Ti3Fe2In (P4/mmm) by HSE06 => computed E$_{gap}$ 0.00 eV
RhCuGa$_2$ (I-4m2) by SCAN => computed E$_{gap}$ 0.00 eV
Al$_3$PAsSb (C222$_1$), under an applied pressure of 4.5 GPa by HSE06 => computed E$_{gap}$ 1.76 eV
MgMo$_2$O$_4$ (Fd-3m), under an applied pressure of 9 GPa by HSE06 => computed E$_{gap}$ 0.00 eV